## Mn3NbTaTi (I4/mmm)
GAM results
magnetic moment: 0.12 μB/atom

## ScTi5Co6 (Immm), neutral Sc-on-Co antisite (next to 6 Co, 1 Sc and 7 Ti), 24-atom cell, from the pure elements
PBEsol results
formation energy: 2.30 eV